compound  space group  system  theory  remark  result  observed
Gd2Si2O7  C2/m  +1.5% biaxial strain in the (100) plane  r²SCAN  -  lowest zone-center optical phonon frequency (negative if imaginary) 77.71 cm^-1  -
MgZnCd2Te4  Cm  -3% biaxial strain in the (010) plane  GGA-PBEsol  -  lowest zone-center optical phonon frequency (negative if imaginary) 26.87 cm^-1  -
intermetallic VPdAl2  No. 123  -  HISS  -  lowest zone-center optical phonon frequency (negative if imaginary) 172.3 cm^-1  -
KBiTi2O6  P4mm  -  HSE06  doubtful: it relaxed to a cell whose proportions differ from the given one's by over 8%  lowest zone-center optical phonon frequency (negative if imaginary) 103.2 cm^-1  -
Al1 In3 N1 Sb3  No. 38  -  r²SCAN  -  lowest zone-center optical phonon frequency (negative if imaginary) 37.54 cm^-1  -
intermetallic RuCoNiAl3  No. 99  -2% biaxial strain in the (110) plane  GGA-PBEsol  -  lowest zone-center optical phonon frequency (negative if imaginary) 136.5 cm^-1  -
WC-type NbN  P-6m2  -  GGA-PBEsol  -  lowest zone-center optical phonon frequency (negative if imaginary) 524.6 cm^-1  -
cadmium(II) fluoride  No. 156  -  rVV10  -  lowest zone-center optical phonon frequency (negative if imaginary) 41.62 cm^-1  -
magnesium orthotitanate  No. 164  +4.5% shear strain between [1-100] and [0001]  r2SCAN+D3(BJ)-ATM  -  lowest zone-center optical phonon frequency (negative if imaginary) 94.66 cm^-1; orientationally averaged electronic relative permittivity εr,∞ 3.297; static refractive index n(0) averaged over directions 1.816  unstrained Mg2TiO4 (cubic, Fd-3m): refractive index = 1.959 (at 589 nm)
calcium aluminum telluride (CaAl2Te4)  No. 125  +1% biaxial strain in the (001) plane, other dimensions held  r²SCAN  -  lowest zone-center optical phonon frequency (negative if imaginary) 40.06 cm^-1; orientationally averaged electronic relative permittivity εr,∞ 6.828; static refractive index n(0) averaged over directions 2.613  -
lanthanum gold selenide (LaAuSe2)  No. 58  -4.5% biaxial strain in the (010) plane  HSE06  -  lowest zone-center optical phonon frequency (negative if imaginary) 17.05 cm^-1  -
Co2NiAl  P4/mmm  at 3 GPa  HSE06  -  lowest zone-center optical phonon frequency (negative if imaginary) 179.9 cm^-1  -
cesium silver iodide (Cs4AgI3)  No. 65  -  r²SCAN  -  lowest zone-center optical phonon frequency (negative if imaginary) 18.51 cm^-1; orientationally averaged electronic relative permittivity εr,∞ 2.977; static refractive index n(0) averaged over directions 1.726  -
B2 La2 Ni1 Pd1 Rh4  No. 139  +1.5% uniaxial strain along [001]  GGA-PBEsol  -  lowest zone-center optical phonon frequency (negative if imaginary) 48.15 cm^-1  -
vanadium ruthenium silicide (V5RuSi2)  No. 115  -  GGA-PBEsol  -  lowest zone-center optical phonon frequency (negative if imaginary) 198.2 cm^-1; basal-plane ρe-ph at 300 K 49.17 micro-ohm cm; phonon-limited electrical resistivity ρc at 300 K 39.33 micro-ohm cm; λ 0.373; average distance an electron travels between collisions at 300 K 3.853 nm  -
rhombohedral BaBiO3  R-3  -  GGA-PBEsol  doubtful: the cell's symmetry or starting geometry may have kept it from a lower structure  lowest zone-center optical phonon frequency (negative if imaginary) -36.57 cm^-1  -